Simulation summary

the gas-phase oxidative addition Rh(CH2CHCH2)(CO)2 + NH3 → RhH(CH2CHCH2)(NH2)(CO)2 by PW6B95-D3(BJ)//ωB97X-D3(BJ) (remark: the same calculation in ωB97M-V missed its lab check on transition metals' reaction enthalpies; a species has a lower, rearranged form) -> enthalpy change of the reaction at 298 K 130.9 kJ/mol
gas-phase reaction SiBr3N(CH3)2 → SiBr3NCH3 + CH3 by optB88-vdW//PBE0-D3(BJ) -> reaction enthalpy ΔrH at T = 298 K 341.1 kJ/mol
the gas-phase ligand exchange HfCl4 + AlI3 → HfCl3I + AlClI2 by PW6B95-D3(BJ)//ωB97X-D3(BJ) (remark: not checked against measurements) -> enthalpy change of the reaction at 298 K 6.3 kJ/mol
the gas-phase reaction Sn(OtBu)4 + NH3 → Sn(NH2)(OtBu)3 + tBuOH by ωB97M(2)//PBE0-D3(BJ) (remark: not checked against measurements) -> reaction enthalpy ΔHr at T = 298 K 36.3 kJ/mol
gas-phase reaction Al(CH3CH(CH3)O)(CH3)2 + SiH(OSiH3)3 → Al(Si(OSiH3)3)(CH3)2 + CH3CH(CH3)OH, second reactant: a molecular model of a hydride; surface modeled: silica by ωB97M-V//ωB97X-D3(BJ) (remark: not checked against measurements; the new group bends back onto the metal, which a surface may not allow) -> enthalpy change of the reaction at 298 K 160.4 kJ/mol, molar Gibbs energy change on reaction at 100 °C and a pressure of 1 bar 162.2 kJ/mol, molar Gibbs energy change on reaction at 200 °C and a pressure of 1 bar 161.9 kJ/mol, molar Gibbs energy change on reaction at 300 °C and a pressure of 1 bar 161.4 kJ/mol, molar Gibbs energy change on reaction at 400 °C and a pressure of 1 bar 160.8 kJ/mol
homogeneous gas reaction CrO2Cl2 + HCl → CrO(OH)Cl3 (addition route) by PBE0-D3(BJ)//ωB97X-D3(BJ) (remark: not checked against measurements) -> enthalpy change of the reaction at 298 K 79.2 kJ/mol
gas-phase reaction V(O)Et3 → V(O)HEt2 + C2H4 by ωB97M-V//PBE0-D3(BJ) (remark: not checked against measurements) -> reaction enthalpy ΔHr at T = 298 K 118.1 kJ/mol, Gibbs free energy change of the reaction at 298 K and 1 bar 83 kJ/mol, Gibbs free energy change of the reaction at 500 K and 1 bar 57 kJ/mol, Gibbs free energy change of the reaction at 700 K and 1 bar 31 kJ/mol
gas-phase reaction AlH(CH3)I → AlHI + CH3 by optB88-vdW//PBE0-D3(BJ) (remark: not checked against measurements) -> reaction enthalpy ΔrH at T = 298 K 317.9 kJ/mol
gas-phase reaction SiH3(hmds) → SiH2 + SiMe3(NHSiMe3), hmds: bis(trimethylsilyl)amido by CCSD(T)//PBE0-D3(BJ) (remark: not checked against measurements) -> reaction enthalpy ΔHr at T = 298 K 278.6 kJ/mol
gas-phase reaction AsH2(NH2) → AsH + NH3 by ωB97M(2)//PBE0-D3(BJ) (remark: not checked against measurements) -> reaction enthalpy ΔHr at T = 298 K 116.1 kJ/mol
gas-phase reaction Ni(CH2CHCH2)Cp → NiCp + CH2CHCH2 by rev-vdW-DF2//PBE0-D3(BJ) (remark: not checked against measurements) -> reaction enthalpy ΔrH at T = 298 K 358.0 kJ/mol
the gas-phase reaction Si(iPr)4 → SiH(iPr)3 + propene by ωB97M(2)//PBE0-D3(BJ) (remark: not checked against measurements) -> reaction enthalpy ΔHr at T = 298 K 104.6 kJ/mol
gas-phase reaction Al(CH3)ClI → AlClI + CH3 by RPBE//PBE0-D3(BJ) (remark: not checked against measurements) -> reaction enthalpy ΔrH at T = 298 K 298.3 kJ/mol
the gas-phase reaction Al(CH2CHCH2)Cl2 → Al(CH2CHCH2)Cl + Cl by r²SCAN-D4//PBE0-D3(BJ) (remark: not checked against measurements) -> reaction enthalpy ΔrH at T = 298 K 461.3 kJ/mol
gas-phase reaction Ti(C5Me5)(OMe)3 + NH3 → Ti(NH2)(OMe)3 + C5Me5H by ωB97M-V//PBE0-D3(BJ) (remark: not checked against measurements) -> reaction enthalpy ΔHr at T = 298 K 74.9 kJ/mol, Gibbs free energy change of the reaction at 298 K and 1 bar 57 kJ/mol, Gibbs free energy change of the reaction at 500 K and 1 bar 44 kJ/mol, Gibbs free energy change of the reaction at 700 K and 1 bar 32 kJ/mol
gas-phase abstraction WH2Cp2 + NH2 → WHCp2 + NH3 by ωB97M-V//ωB97X-D3(BJ) (remark: this method missed its lab check on transition metals' reaction enthalpies; strong spin-orbit coupling is left out) -> enthalpy change of the reaction at 298 K -144.3 kJ/mol, molar Gibbs energy change on reaction at 100 °C and a pressure of 1 bar -147.1 kJ/mol, molar Gibbs energy change on reaction at 200 °C and a pressure of 1 bar -147.5 kJ/mol, molar Gibbs energy change on reaction at 300 °C and a pressure of 1 bar -147.8 kJ/mol, molar Gibbs energy change on reaction at 400 °C and a pressure of 1 bar -147.9 kJ/mol
gas-phase reaction cyclo[CH2CH2CH2CH2CH2CH2CHCH] → cyclo[CH2CH2CH2CH2CHCHCHCH] + H2 by ωB97M(2)//PBE0-D3(BJ) (remark: not checked against measurements) -> reaction enthalpy ΔrH at T = 298 K 93.1 kJ/mol
gas-phase reaction AlH2(OSiMe3) → AlH + SiMe3(OH) by ωB97M-V//PBE0-D3(BJ) (remark: not checked against measurements) -> reaction enthalpy ΔHr at T = 298 K 269.8 kJ/mol, Gibbs free energy change of the reaction at 298 K and 1 bar 233 kJ/mol, Gibbs free energy change of the reaction at 500 K and 1 bar 206 kJ/mol, Gibbs free energy change of the reaction at 700 K and 1 bar 178 kJ/mol
gas-phase reaction Si(NiPr2)(OMe)3 → Si(NHiPr)(OMe)3 + propene by CCSD(T)//PBE0-D3(BJ) (remark: not checked against measurements) -> reaction enthalpy ΔHr at T = 298 K 60.8 kJ/mol
gas-phase reaction Hf(N(CH3)2)3Cp → Hf(N(CH3)2)2Cp + N(CH3)2 by r²SCAN-D4//PBE0-D3(BJ) (remark: not checked against measurements) -> reaction enthalpy ΔrH at T = 298 K 348.9 kJ/mol
gas-phase reaction PCl3 + HF → PFCl2 + HCl by r²SCAN-D4//PBE0-D3(BJ) -> reaction enthalpy ΔHr at T = 298 K -32.9 kJ/mol
gas-phase ligand exchange Cu(iPr-amd) + AlH3 → CuH + AlH2(iPr-amd), iPr-amd: N,N'-diisopropylacetamidinate by PBE0-D3(BJ)//ωB97X-D3(BJ) (remark: not checked against measurements) -> enthalpy change of the reaction at 298 K -153.6 kJ/mol
gas-phase reaction Ir(acac)(CO)2 → Ir(CO)2 + acac, acac: acetylacetonate by r²SCAN-D4//PBE0-D3(BJ) (remark: not checked against measurements; spin-orbit coupling is treated only roughly) -> reaction enthalpy ΔrH at T = 298 K 447.3 kJ/mol
gas-phase reaction Zn(C2H5)Br → ZnHBr + C2H4 by optB88-vdW//PBE0-D3(BJ) (remark: not checked against measurements) -> reaction enthalpy ΔrH at T = 298 K 100.9 kJ/mol